Computed values

[HISS] an N dangling bond (backed by three Ga) near the interface of HfO2 on GaN(0001), 1.1 Å into the GaN from interface 2, the N face, (000-1), of GaN against HfO2, total charge +1, reaction: N-H + H on an anion → bare N + H2 (remark: one path at one site in one model; the bonds that change differ from those named; may include a change elsewhere in the stack; not checked against measurements): energy of the initial state relative to the neutral dangling bond alone, H2 in the gas and a hole at the valence edge of GaN = -5.16 eV